DFT results

According to r2SCAN, CaP (P6̄m2, hexagonal) has a largest longitudinal e of 0.27 C/m², a largest longitudinal d of 4.1 pC/N, a largest shear d of 8.3 pC/N, a size of hydrostatic d of 0.0 pC/N, a largest longitudinal g of 45.0 mV m/N and a largest thickness coupling k2 of 0.7 %.
According to PBEsol+U, SrV₃(BO₃)₄ (P1, triclinic) has a largest longitudinal e of 0.76 C/m², a largest longitudinal d of 5.2 pC/N, a largest shear d of 12.0 pC/N, a size of hydrostatic d of 4.2 pC/N, a largest longitudinal g of 38.8 mV m/N and a largest thickness coupling k2 of 1.7 %.
At the r²SCAN+rVV10 and r²SCAN level, Sr₂MgP₂ (Cmc2₁, orthorhombic) shows a largest longitudinal e of 0.39 C/m², a largest longitudinal d of 9.8 pC/N, a largest shear d of 16.7 pC/N, a size of hydrostatic d of 1.6 pC/N, a largest longitudinal g of 77.8 mV m/N and a largest thickness coupling k2 of 1.8 %.
According to r²SCAN+rVV10 and r²SCAN, La₃InS₆ (Cmc2₁, orthorhombic) has a largest longitudinal e of 0.08 C/m², a largest longitudinal d of 1.9 pC/N, a largest shear d of 4.5 pC/N, a size of hydrostatic d of 0.3 pC/N, a largest longitudinal g of 16.2 mV m/N and a largest thickness coupling k2 of 0.1 %.
According to r²SCAN and PBEsol+U, CuFeSe₂ (P4̄2m, tetragonal) has a largest longitudinal e of 0.15 C/m², a largest longitudinal d of 3.1 pC/N, a largest shear d of 9.7 pC/N, a size of hydrostatic d of 0.0 pC/N, a largest longitudinal g of 18.7 mV m/N and a largest thickness coupling k2 of 0.2 %.
According to r2SCAN, wurtzite-stannite Cu₂CdGeS₄ (Pmn2₁, orthorhombic) has a largest longitudinal e of 0.30 C/m², a largest longitudinal d of 3.4 pC/N, a largest shear d of 5.5 pC/N, a size of hydrostatic d of 0.6 pC/N, a largest longitudinal g of 35.4 mV m/N and a largest thickness coupling k2 of 0.6 %.
According to r²SCAN+rVV10 and r²SCAN, ZrS₂ (P6₃mc, hexagonal) has a largest longitudinal e of 0.03 C/m², a largest longitudinal d of 3.7 pC/N, a largest shear d of 9.9 pC/N, a size of hydrostatic d of 0.7 pC/N, a largest longitudinal g of 16.3 mV m/N and a largest thickness coupling k2 of 0.0 %.
According to r2SCAN, CdZnO2 (Pna21) has a largest longitudinal e of 1.45 C/m², a largest longitudinal d of 23.8 pC/N, a largest shear d of 32.3 pC/N, a size of hydrostatic d of 1.5 pC/N, a largest longitudinal g of 156 mV m/N and a largest thickness coupling k2 of 11.3 %.
At the r2SCAN level, ordered MgSiAs₀.₅P₁.₅ (C2, monoclinic) shows a largest longitudinal e of 0.22 C/m², a largest longitudinal d of 2.4 pC/N, a largest shear d of 6.8 pC/N, a size of hydrostatic d of 0.0 pC/N, a largest longitudinal g of 26.3 mV m/N and a largest thickness coupling k2 of 0.4 %.
According to r2SCAN, CaHfV₂O₈ (I4̄m2, tetragonal) has a largest longitudinal e of 0.07 C/m², a largest longitudinal d of 0.3 pC/N, a largest shear d of 2.0 pC/N, a size of hydrostatic d of 0.0 pC/N, a largest longitudinal g of 2.1 mV m/N and a largest thickness coupling k2 of 0.0 %.
At the r²SCAN+rVV10 and r²SCAN level, Mg3Ga2Se6 (R3) shows a largest longitudinal e of 0.22 C/m², a largest longitudinal d of 5.9 pC/N, a largest shear d of 10.5 pC/N, a size of hydrostatic d of 2.9 pC/N, a largest longitudinal g of 81.0 mV m/N and a largest thickness coupling k2 of 1.1 %.
According to r2SCAN, CaY2SnO6 (R3) has a largest longitudinal e of 0.78 C/m², a largest longitudinal d of 4.4 pC/N, a largest shear d of 3.8 pC/N, a size of hydrostatic d of 4.6 pC/N, a largest longitudinal g of 35.8 mV m/N and a largest thickness coupling k2 of 2.9 %.
According to r2SCAN, Y₄Al₄O₁₁ (P1, triclinic) has a largest longitudinal e of 0.31 C/m², a largest longitudinal d of 1.4 pC/N, a largest shear d of 3.8 pC/N, a size of hydrostatic d of 0.7 pC/N, a largest longitudinal g of 7.8 mV m/N and a largest thickness coupling k2 of 0.2 %.
According to r²SCAN+U and HSE06, YBiNi₂O₆ (R3, rhombohedral) has a largest longitudinal e of 1.41 C/m², a largest longitudinal d of 8.9 pC/N, a largest shear d of 9.8 pC/N, a size of hydrostatic d of 6.5 pC/N, a largest longitudinal g of 67.6 mV m/N and a largest thickness coupling k2 of 8.2 %.
At the r2SCAN level, Zn₂GaSbO₆ (R3, rhombohedral) shows a largest longitudinal e of 0.67 C/m², a largest longitudinal d of 3.2 pC/N, a largest shear d of 4.0 pC/N, a size of hydrostatic d of 1.0 pC/N, a largest longitudinal g of 15.5 mV m/N and a largest thickness coupling k2 of 0.7 %.
According to r²SCAN+rVV10 and r²SCAN, CuInTeS (Cc, monoclinic) has a largest longitudinal e of 0.25 C/m², a largest longitudinal d of 3.2 pC/N, a largest shear d of 5.0 pC/N, a size of hydrostatic d of 1.3 pC/N, a largest longitudinal g of 27.8 mV m/N and a largest thickness coupling k2 of 0.5 %.
According to r2SCAN, Na₂BaSi₂O₆ (P2₁, monoclinic) has a largest longitudinal e of 0.22 C/m², a largest longitudinal d of 3.6 pC/N, a largest shear d of 6.4 pC/N, a size of hydrostatic d of 1.2 pC/N, a largest longitudinal g of 46.7 mV m/N and a largest thickness coupling k2 of 0.7 %.
According to r2SCAN, ABW-type RbAlSiO₄ has a largest longitudinal e of 0.35 C/m², a largest longitudinal d of 4.7 pC/N, a largest shear d of 11.0 pC/N, a size of hydrostatic d of 1.0 pC/N, a largest longitudinal g of 75.5 mV m/N and a largest thickness coupling k2 of 1.6 %.
According to r²SCAN+U and HSE06, NiCoMnF₆ (P4₂nm, tetragonal) has a largest longitudinal e of 0.01 C/m², a largest longitudinal d of 0.2 pC/N, a largest shear d of 0.4 pC/N, a size of hydrostatic d of 0.1 pC/N, a largest longitudinal g of 3.5 mV m/N and a largest thickness coupling k2 of 0.0 %.
According to r²SCAN+U and HSE06, SnNbMoO₆ (P4₂nm, tetragonal) has a largest longitudinal e of 0.56 C/m², a largest longitudinal d of 2.6 pC/N, a largest shear d of 5.7 pC/N, a size of hydrostatic d of 1.8 pC/N, a largest longitudinal g of 14.9 mV m/N and a largest thickness coupling k2 of 0.6 %.
According to r2SCAN, BaSb₂B₂O₇ (R32, rhombohedral) has a largest longitudinal e of 0.07 C/m², a largest longitudinal d of 1.2 pC/N, a largest shear d of 11.8 pC/N, a size of hydrostatic d of 0.0 pC/N, a largest longitudinal g of 9.7 mV m/N and a largest thickness coupling k2 of 0.0 %.
At the r²SCAN+rVV10 and r²SCAN level, Ca4GeSe5 (I4) shows a largest longitudinal e of 0.48 C/m², a largest longitudinal d of 8.2 pC/N, a largest shear d of 19.4 pC/N, a size of hydrostatic d of 3.9 pC/N, a largest longitudinal g of 38.6 mV m/N and a largest thickness coupling k2 of 1.3 %.
At the r²SCAN+U and HSE06 level, low-temperature 2H-BaMnO₃ shows a largest longitudinal e of 1.52 C/m², a largest longitudinal d of 7.4 pC/N, a largest shear d of 4.2 pC/N, a size of hydrostatic d of 10.5 pC/N, a largest longitudinal g of 17.9 mV m/N and a largest clamped film e31f of 0.32 C/m².
At the r²SCAN+rVV10 and r²SCAN level, C₁₆H₁₄K₂N₆O₅ (C2, monoclinic) shows a largest longitudinal e of 0.05 C/m², a largest thickness coupling k2 of 0.3 %, a largest clamped film e31f of 0.11 C/m² and a largest harvesting figure of 0.37 GPa.